DFT results

RPBE gives chlorine diffusion along the Σ=5 (001) twist boundary of face-centred cubic Cu (remark: the same calculation in r2SCAN missed its lab check; may depend on the cell's width) an Em of the Cl interstitial/interstitialcy along [310] of 0.42 eV and an Em of the Cl interstitial/interstitialcy along [-130] of 0.42 eV.